Simulation summary

- CaO₂ [Immm]: TASK calculated smallest direct gap 3.614 eV
- Ga5NAs4 [I-4]: HISS elastic constant C13 68.10 GPa, elastic constant C33 152.9 GPa, elastic constant C44 77.91 GPa, Poisson's ratio (Hill average) 0.237, Vickers hardness (empirical estimate) 9.230 GPa, longitudinal speed of sound in a polycrystal 5.616 km/s
- In₃GaSe₂S₂ [R3m], +2% biaxial (0001) strain at constant perpendicular cell length: N12-SX calculated smallest direct gap 1.258 eV
- Nb2Ti2CN3 [Pm]: PBEsol density of states within about 0.2 eV of the Fermi level 0.684 states/eV per atom, shear modulus (Hill average) 164.0 GPa, Young's modulus (Hill average) 413.9 GPa, Poisson's ratio (Hill average) 0.262, longitudinal speed of sound in a polycrystal 8.668 km/s, transverse speed of sound in a polycrystal 4.923 km/s